DFT results

crystal, symmetry, case, theory, remark, "lowest resonant phonon-scattering frequency, sharp or broad, from the scattering phase shifts [THz]"
C, Fd-3m, "Ti on C's site, neutral", HSE06 (partly with r2SCAN force constants) + T-matrix, "not checked against measurements; from a small supercell, whose images affect the defect strongly", 7.6